Simulation summary

formula & method & remark & result & experimental value \\
\hline
I-42d CuInS2(110) on F-43m CuCl(110) & r²SCAN+rVV10 & this method missed its lab check & VBO (CuInS2 relative to CuCl) -0.40 eV; CBO (CuInS2 relative to CuCl) -0.95 eV & - \\
AlSb (110) (F-43m) on top of InGaSb2 (100) (P-4m2) [zincblende (110)], coincidence cell 2 & r²SCAN+rVV10 with HSE06 band edges & not checked against measurements & VBO (AlSb relative to InGaSb2) -0.63 eV; CBO (AlSb relative to InGaSb2) 0.81 eV & - \\
PbSe (110) (Fm-3m) on top of Si2CN4 (100) (Aea2) & r²SCAN+rVV10 with HSE06 band edges & - & VBO (PbSe relative to Si2CN4) 2.15 eV & - \\
F-43m TiPtGe(100) on I-42m Cu2CdGeSe4(001) & r²SCAN+rVV10 with HSE06 band edges & - & VBO (TiPtGe relative to Cu2CdGeSe4) 0.41 eV; CBO (TiPtGe relative to Cu2CdGeSe4) 1.09 eV & - \\
Si3Ge (112) (P-4m2) [diamond structure (110)] on top of MgTiO3 (01-12) (R-3) & r²SCAN+rVV10 with HSE06 band edges & - & VBO (Si3Ge relative to MgTiO3) 4.07 eV; CBO (Si3Ge relative to MgTiO3) -0.37 eV & - \\
ZnTiO3 (10-14) (R-3) on top of LaSb5O12 (10-14) (R-3m) & r²SCAN+rVV10 with HSE06 band edges & - & VBO (ZnTiO3 relative to LaSb5O12) -0.11 eV; CBO (ZnTiO3 relative to LaSb5O12) -0.05 eV & - \\
Na2S (111) (Fm-3m) on top of Te4O9 (0001) (R-3) & r²SCAN+rVV10 with HSE06 band edges & - & VBO (Na2S relative to Te4O9) 1.46 eV; CBO (Na2S relative to Te4O9) 1.43 eV & - \\
BeTe (110) (F-43m) on top of AlInAs2 (112) (P-4m2) [zincblende (110)] & r²SCAN+rVV10 with dielectric-dependent hybrid r²SCAN band edges & not checked against measurements & VBO (BeTe relative to AlInAs2) -0.28 eV; CBO (BeTe relative to AlInAs2) 0.85 eV & - \\
ZnTe (110) (F-43m) on top of CuInSe2 (110) (I-42d) & r²SCAN+rVV10 & - & VBO (ZnTe relative to CuInSe2) -0.20 eV & - \\
ZnSe (110) (F-43m) on top of ZnSnAs2 (110) (I-42d) & DFT-HSE06 & not checked against measurements & VBO (ZnSe relative to ZnSnAs2) -1.01 eV; CBO (ZnSe relative to ZnSnAs2) 0.68 eV & - \\
Rb2S3 (110) (Cmc21) on top of MnO (100) (Fm-3m) & r²SCAN+rVV10 with HSE06 band edges & - & VBO (Rb2S3 relative to MnO) 0.17 eV; CBO (Rb2S3 relative to MnO) -0.44 eV & - \\
ZnSiAs2 (100) (I-42d) on top of ZnGeAs2 (100) (I-42d), coincidence cell 3 & r²SCAN+rVV10 & not checked against measurements & VBO (ZnSiAs2 relative to ZnGeAs2) -0.24 eV; CBO (ZnSiAs2 relative to ZnGeAs2) 0.49 eV & - \\
P63mc MgTe(11-20) on Pbca ZnSb(100) & r²SCAN+rVV10 with HSE06 band edges & - & VBO (MgTe relative to ZnSb) -1.62 eV; CBO (MgTe relative to ZnSb) 0.82 eV & - \\
ZnSnSb2 (110) (I-42d) on top of HgCdTe2 (100) (P-4m2) [zincblende (110)], coincidence cell 2 & r²SCAN+rVV10 & not checked against measurements & VBO (ZnSnSb2 relative to HgCdTe2) 0.51 eV; CBO (ZnSnSb2 relative to HgCdTe2) 0.52 eV & - \\
InSb (100) (F-43m) on top of CdTe (100) (F-43m), coincidence cell 2 & r²SCAN+rVV10 with HSE06 band edges & - & VBO (InSb relative to CdTe) 0.45 eV & the interface of InSb with CdTe: valence band offset 0.87 eV (InSb's edge is the higher) \\
SrSnO3 (010) (Pnma) on top of Li3NbO4 (100) (I-43m) & r²SCAN+rVV10 with HSE06 band edges & - & VBO (SrSnO3 relative to Li3NbO4) 0.50 eV; CBO (SrSnO3 relative to Li3NbO4) -1.41 eV & - \\